Computed values

a-Ga-Zn-O (cation ratio Ga:Zn = 1:1), O atom (bonded to 1 Ga and 3 Zn; 3.64 Å from the defect) at interstitial H (charge -1; as a hydroxyl; nearest metals Zn at 2.4 Å, Zn at 2.4 Å, Zn at 2.6 Å, Zn at 2.7 Å and Zn at 3.2 Å) by HSE06 on r2SCAN geometries (remark: such values missed their lab check; a learned potential made the glass; metals trap two of the electrons; includes a lasting rearrangement of the glass; the sign means little, as η is near 1) → quadrupole coupling C_Q of ¹⁷O 2.49 MHz
amorphous Ga2O3, O atom (bonded to 3 Ga; 2.67 Å from the defect) at an O vacancy holding one H (charge +1; as H on metal; the missing O was bonded to 3 Ga; nearest metals Ga at 1.8 Å, Ga at 2.2 Å, Ga at 2.3 Å, Ga at 3.1 Å and Ga at 3.6 Å) by r2SCAN (remark: such values missed their lab check; a learned potential made the glass) → quadrupole coupling C_Q of ¹⁷O 5.74 MHz, field-gradient asymmetry η 0.12
amorphous In-Ga-Zn oxide (In:Ga:Zn = 1:4:1), O atom (bonded to 2 Ga and 1 Zn at 1.81 to 2.07 Å), defect-free, quenched sample 5 by r2SCAN (remark: such values missed their lab check; a learned potential made the glass) → quadrupole coupling C_Q of ¹⁷O -4.72 MHz, field-gradient asymmetry η 0.78
a-In-Ga-O (cation ratio In:Ga = 2:1), O atom (bonded to 2 In and 1 Ga at 1.83 to 2.18 Å), defect-free, quenched sample 6 by HSE06 on r2SCAN geometries (remark: such values missed their lab check; a learned potential made the glass) → quadrupole coupling C_Q of ¹⁷O 5.56 MHz
a-Ga-Zn-O (cation ratio Ga:Zn = 2:1), O atom (bonded to 2 Ga and 1 Zn; 2.77 Å from the defect) at interstitial H (charge -1; as a hydroxyl; nearest metals Ga at 2.4 Å, Zn at 2.7 Å, Ga at 2.8 Å, Ga at 3.0 Å and Ga at 3.0 Å) by r2SCAN (remark: such values missed their lab check; a learned potential made the glass; metals trap two of the electrons) → quadrupole coupling C_Q of ¹⁷O 3.44 MHz, field-gradient asymmetry η 0.38
amorphous In-Ga-Zn oxide (In:Ga:Zn = 3:2:1), O atom (bonded to 4 In at 2.14 to 2.44 Å), defect-free, quenched sample 4 by r2SCAN (remark: such values missed their lab check; a learned potential made the glass) → quadrupole coupling C_Q of ¹⁷O 3.33 MHz, field-gradient asymmetry η 0.71
a-In-Ga-O (cation ratio In:Ga = 3:1), O atom (bonded to 2 In and 1 Ga; 3.25 Å from the defect) at an O vacancy (charge 0; the missing O was bonded to 2 In and 1 Ga; nearest metals In at 1.9 Å, In at 2.1 Å, Ga at 2.1 Å, In at 3.4 Å and In at 3.5 Å) by HSE06 on r2SCAN geometries (remark: such values missed their lab check; a learned potential made the glass; it may ionize in a larger cell) → quadrupole coupling C_Q of ¹⁷O 5.79 MHz
a-In-Ga-O (cation ratio In:Ga = 1:5), O atom (bonded to 3 Ga; 3.01 Å from the defect) at an O vacancy holding one H (charge +1; as H on metal; the missing O was bonded to 3 Ga; nearest metals Ga at 1.9 Å, Ga at 2.1 Å, Ga at 2.4 Å, Ga at 3.4 Å and Ga at 3.6 Å) by LAK on r2SCAN geometries (remark: such values missed their lab check; a learned potential made the glass; includes a lasting rearrangement of the glass) → quadrupole coupling C_Q of ¹⁷O 2.94 MHz
a-InGaZnO (In:Ga:Zn = 3:1:1), O atom (bonded to 3 In and 1 Ga; to 2 In and 1 Ga without the defect; 2.67 Å from the defect) at interstitial H (charge +1; as a hydroxyl; nearest metals Ga at 2.4 Å, Zn at 2.4 Å, Zn at 2.7 Å, In at 3.0 Å and In at 3.2 Å) by HSE06 on r2SCAN geometries (remark: such values missed their lab check; a learned potential made the glass) → quadrupole coupling C_Q of ¹⁷O -2.90 MHz
a-InGaZnO (In:Ga:Zn = 1:1:4), O atom (bonded to 4 Zn; 3.49 Å from the defect) at an O vacancy holding one H (charge -1; as H on metal; the missing O was bonded to 1 In and 2 Zn; nearest metals Zn at 1.6 Å, Zn at 1.8 Å, In at 1.8 Å, Zn at 2.8 Å and In at 2.9 Å) by LAK on r2SCAN geometries (remark: such values missed their lab check; a learned potential made the glass; metals trap two of the electrons, and in HSE06 such forms are almost never as stable as charge +1) → quadrupole coupling C_Q of ¹⁷O 0.87 MHz
a-InGaZnO (In:Ga:Zn = 2:3:1), O atom (bonded to 2 In and 2 Ga; 3.84 Å from the defect) at interstitial H (charge -1; as a hydroxyl; nearest metals In at 2.6 Å, Ga at 2.8 Å, In at 2.9 Å, Ga at 3.0 Å and In at 3.1 Å) by LAK on r2SCAN geometries (remark: such values missed their lab check; a learned potential made the glass; metals trap two of the electrons, and in HSE06 such forms are almost never as stable as charge +1; includes a lasting rearrangement of the glass) → quadrupole coupling C_Q of ¹⁷O 2.99 MHz
amorphous In-Ga-Zn oxide (In:Ga:Zn = 3:1:2), O atom (bonded to 1 In, 1 Ga and 1 Zn; to 2 In, 1 Ga and 1 Zn without the defect; 2.88 Å from the defect) at an O vacancy (charge 0; the missing O was bonded to 2 In, 1 Ga and 1 Zn; nearest metals In at 1.7 Å, Ga at 1.8 Å, In at 2.7 Å, Zn at 2.7 Å and Ga at 3.6 Å) by HSE06 on r2SCAN geometries (remark: such values missed their lab check; a learned potential made the glass) → quadrupole coupling C_Q of ¹⁷O 3.15 MHz
a-InGaZnO (In:Ga:Zn = 1:2:1), O atom (neighbours Zn at 1.88 Å (which has 4 O), Zn at 1.96 Å (3 O), Ga at 1.98 Å (6 O), Zn at 2.09 Å (4 O); 2.62 Å from the defect) at interstitial H (charge -1; as H on metal; nearest metals Zn at 1.6 Å, Zn at 1.8 Å, Zn at 2.9 Å, In at 3.3 Å and Ga at 3.5 Å) by LAK on r2SCAN geometries (remark: such values missed their lab check; a learned potential made the glass; usually not the lowest form at this charge; includes a lasting rearrangement of the glass) → quadrupole coupling C_Q of ¹⁷O 2.31 MHz, field-gradient asymmetry η 0.38
a-InGaZnO (In:Ga:Zn = 1:3:6), O atom (bonded to 3 In; to 3 In and 1 Zn without the defect; 3.19 Å from the defect) at interstitial H (charge +1; as a hydroxyl; nearest metals Zn at 2.3 Å, Zn at 2.4 Å, Zn at 2.5 Å, Zn at 2.6 Å and In at 2.8 Å) by LAK on r2SCAN geometries (remark: such values missed their lab check; a learned potential made the glass; includes a lasting rearrangement of the glass) → quadrupole coupling C_Q of ¹⁷O 4.14 MHz
amorphous In-Ga oxide (In:Ga = 1:2), O atom (bonded to 1 In and 2 Ga; 2.72 Å from the defect) at an O vacancy with one H 2.3 Å away (charge -1; as H on metal; the missing O was bonded to 1 In and 3 Ga; the metals nearest to the vacant site are Ga at 1.6 Å, Ga at 1.7 Å, Ga at 2.3 Å, In at 2.7 Å and Ga at 3.3 Å) by r2SCAN (remark: such values missed their lab check; a learned potential made the glass; metals trap two of the electrons, and in HSE06 such forms are almost never as stable as charge +1; the sign means little, as η is near 1) → quadrupole coupling C_Q of ¹⁷O -4.21 MHz, field-gradient asymmetry η 0.95
amorphous InGaZnO4, O atom (bonded to 3 In and 1 Ga; to 2 In and 1 Ga without the defect; 3.87 Å from the defect) at an O vacancy holding one H (charge -1; as H on metal; the missing O was bonded to 1 In, 1 Ga and 1 Zn; nearest metals Zn at 1.7 Å, In at 1.9 Å, Ga at 2.3 Å, Ga at 2.6 Å and Ga at 3.1 Å) by LAK on r2SCAN geometries (remark: such values missed their lab check; a learned potential made the glass; it may ionize in a larger cell; metals trap two of the electrons, and in HSE06 such forms are almost never as stable as charge +1) → quadrupole coupling C_Q of ¹⁷O 1.90 MHz
a-InGaZnO (In:Ga:Zn = 2:1:2), O atom (bonded to 1 In and 2 Ga; 3.81 Å from the defect) at an O vacancy (charge +2; the missing O was bonded to 2 In and 1 Ga; nearest metals Ga at 2.0 Å, In at 2.4 Å, In at 2.4 Å, Zn at 3.1 Å and Ga at 3.3 Å) by HSE06 on r2SCAN geometries (remark: such values missed their lab check; a learned potential made the glass) → quadrupole coupling C_Q of ¹⁷O 5.95 MHz
amorphous Ga-Zn oxide (Ga:Zn = 5:1), O atom (bonded to 3 Ga; 2.67 Å from the defect) at an O vacancy (charge 0; the missing O was bonded to 2 Ga and 1 Zn; nearest metals Ga at 1.6 Å, Ga at 1.7 Å, Zn at 2.6 Å, Ga at 3.0 Å and Ga at 3.3 Å) by LAK on r2SCAN geometries (remark: such values missed their lab check; a learned potential made the glass) → quadrupole coupling C_Q of ¹⁷O 4.43 MHz
a-In-Zn-O (cation ratio In:Zn = 5:1), O atom (bonded to 3 In; 2.69 Å from the defect) at an O vacancy holding two H (charge 0; as two H on metals; the missing O was bonded to 3 In; nearest metals In at 1.8 Å, In at 2.3 Å, In at 2.4 Å, In at 3.1 Å and In at 3.3 Å) by LAK on r2SCAN geometries (remark: such values missed their lab check; a learned potential made the glass) → quadrupole coupling C_Q of ¹⁷O 4.27 MHz
a-InGaZnO (In:Ga:Zn = 1:3:2), O atom (bonded to 1 In, 1 Ga and 2 Zn; 2.93 Å from the defect) at an O vacancy (charge 0; the missing O was bonded to 1 In and 2 Ga; nearest metals Ga at 1.6 Å, Ga at 1.8 Å, In at 2.5 Å, Ga at 3.0 Å and Zn at 3.2 Å) by LAK on r2SCAN geometries (remark: such values missed their lab check; a learned potential made the glass; the sign means little, as η is near 1) → quadrupole coupling C_Q of ¹⁷O -2.05 MHz
a-In-Zn-O (cation ratio In:Zn = 2:1), O atom (bonded to 2 In and 2 Zn at 1.95 to 2.15 Å), defect-free, quenched sample 7 by r2SCAN (remark: such values missed their lab check; a learned potential made the glass) → quadrupole coupling C_Q of ¹⁷O 1.74 MHz, field-gradient asymmetry η 0.56
amorphous In2O3, O atom (bonded to 4 In at 2.15 to 2.34 Å), defect-free, quenched sample 5 by HSE06 on r2SCAN geometries (remark: such values missed their lab check; a learned potential made the glass) → quadrupole coupling C_Q of ¹⁷O -3.31 MHz
a-Ga-Zn-O (cation ratio Ga:Zn = 1:2), O atom (bonded to 1 Ga and 3 Zn; 3.30 Å from the defect) at an O vacancy holding one H (charge +1; as H on metal; the missing O was bonded to 2 Ga and 1 Zn; nearest metals Zn at 1.9 Å, Ga at 2.0 Å, Ga at 2.4 Å, Zn at 3.2 Å and Ga at 3.3 Å) by LAK on r2SCAN geometries (remark: such values missed their lab check; a learned potential made the glass) → quadrupole coupling C_Q of ¹⁷O 1.86 MHz
amorphous In-Ga oxide (In:Ga = 1:1), O atom (bonded to 2 In and 2 Ga; to 3 In and 1 Ga without the defect; 2.70 Å from the defect) at interstitial H (charge -1; as H on metal; nearest metals In at 1.8 Å, In at 2.1 Å, Ga at 2.7 Å, In at 3.2 Å and Ga at 3.4 Å) by HSE06 on r2SCAN geometries (remark: such values missed their lab check; a learned potential made the glass; usually not the lowest form at this charge; includes a lasting rearrangement of the glass) → quadrupole coupling C_Q of ¹⁷O 2.70 MHz